Simulation summary

Q: What does rev-vdW-DF2 give for Sb2O3 in No. 14?
A: The structural energy difference relative to the Pccn form is 23.00 meV per atom.